Simulation summary

| compound | symmetry | theory | remark | formation energy [eV/atom] | experimental value |
|---|---|---|---|---|---|
| SrCd$_{2}$Si$_{2}$ | I4/mmm, #139 | optB88-vdW | doubtful: it includes the strain energy of another functional's geometry | -0.18 | - |
| SnZnS$_{2}$ | P$\bar{4}$m2, #115 | RPBE | - | -0.39 | - |
| Mg$_{3}$PbSe$_{4}$ | Pm$\bar{3}$m, #221 | r²SCAN | doubtful: it includes the strain energy of another functional's geometry | -1.14 | - |
| Al$_{4}$P$_{3}$Sb | R3m, #160 | r²SCAN | - | -0.55 | - |
| CuAg$_{3}$I$_{4}$ | P$\bar{4}$3m, #215 | PET-OMAD-S (machine-learned potential) | - | -0.28 | - |
| Cr3Si-type trimolybdenum silicide | - | LDA | - | -0.37 | formation enthalpy -125.2 kJ/mol (single crystal, 298 K) |
| PtAgCu$_{2}$ | I$\bar{4}$m2, #119 | GGA-PBEsol | - | 0.00 | - |
| TlH$_{3}$ | Pm$\bar{3}$m, #221 | GGA-PBEsol | - | 0.51 | - |
| magnesium germanium nitride | P3m1, #156 | GGA-PBE | doubtful: it includes the strain energy of another functional's geometry | -0.32 | - |
| TiRhCoAl | P4mm, #99 | PET-OMat-S (machine-learned potential) | - | -0.74 | - |
| Li2CuAs | P63/mmc | LDA | - | -0.55 | - |
| BaAg$_{2}$S$_{2}$ | P$\bar{3}$m1, #164 | GGA-PBEsol | - | -0.90 | - |
| WAlN$_{2}$ | P3m1, #156 | LDA | doubtful: it includes the strain energy of another functional's geometry | -0.91 | - |
| HfTaSi | Ima2, #46 | GGA-PBE | - | -0.63 | - |
| NbVC$_{2}$ | P$\bar{6}$m2, #187 | optB88-vdW | - | -0.42 | - |
| Ti$_{3}$RuOs$_{2}$ | P$\bar{3}$m1, #164 | optB88-vdW | - | -0.75 | - |